Nb interstitial within a freestanding 2H-MoS2 monolayer was studied in r2SCAN+rVV10 (remark: the same atoms are lower as another defect; not checked against measurements), where its binding energy of the free neutral atom to the sheet (positive if bound) equals 2.61 eV. Within rev-vdW-DF2, the Ni adatom on free-standing monolayer SnS (puckered) (remark: the same atoms are lower as another defect; not checked against measurements) is found to have a binding energy of the free neutral atom to the sheet (positive if bound) of 3.75 eV. Pd atom adsorbed on the surface of a freestanding 1T-HfSe2 monolayer was studied in rev-vdW-DF2 (remark: not checked against measurements), where its binding energy of the free neutral atom to the sheet (positive if bound) equals 3.36 eV. Ni adsorbed on free-standing single-layer GaTe was studied in r2SCAN+rVV10 (remark: the same atoms are lower as another defect; not checked against measurements), where its binding energy of the free neutral atom to the sheet (positive if bound) equals 2.97 eV.